DFT results

PET-MAD (a learned potential) predicts that a Σ9(114) coincidence-site-lattice boundary in tungsten hosting boron in interstitial cavity no. 1 has a segregation energy per point defect of -3.48 eV, a grain boundary energy of -0.216 J m-2 and a grain boundary expansion of 0.464 Å.
a tunnelling model on HSE06+SOC gives B substituting for Si in atomic layer 1 of the interface between amorphous Ti₀.₅₀Si₀.₅₀ and Si (site 1, coordinated by 1 Ti and 4 Si, sample 10) a log₁₀ of the contact resistance-area product in Ω·cm² of -8.38.
PET-MAD (a learned potential, unrelaxed) predicts that In substituting for Si in atomic layer 3 of the interface between amorphous Ti₀.₅₀Si₀.₅₀ and Si (site 4, coordinated by 1 Ti and 4 Si, sample 9) has a segregation energy relative to the bulk of -0.815 eV.
PET-MAD (a learned potential) predicts that Al hopping along Si⁴⁺-O-Si⁴⁺ in amorphous SiO2 with an oxygen vacancy (across 27: Si-O-Si 132°) has a defect formation energy relative to the atom in c-Si of 0.936 eV and a reaction energy of the hop of -1.22 eV.